First-principles data

hydrogen-terminated Si(001)-2×1 surface, in-plane strain +3.0% (positive = tensile), neutral Pb atom on Si's site, surface supercell of 2.51 nm²; r²SCAN+rVV10; mean Pb-host bond distance (Pb in the 6th atomic layer): 2.60 Å; average length of the Pb–host bonds in the ninth atomic layer: 2.60 Å